Ag2CoScF7 (Imma) by HSE -> computed E$_g$ 3.09 eV
La5Pt2Au2 (Cmce) by r²SCAN -> computed E$_g$ 0.00 eV
Ac$_2$ReO$_6$ (No. 14) by r²SCAN -> computed E$_g$ 0.40 eV
Cs$_2$ReBrCl$_5$ (No. 107) by r2SCAN+rVV10 -> computed E$_g$ 1.92 eV